{"formula": "zinc-blende SiGe", "case": "Fᵢ–Oᵢ complex, an ordered alloy, charge -1, Cs symmetry, local vibrational mode: the 6th highest of 7 found about its light atoms, in a phonon gap", "xc": "r²SCAN", "remark": "the defect has a further local mode, which wasn't calculated", "displacement angle θ relative to ⟨100⟩ (defect F) [deg]": 25}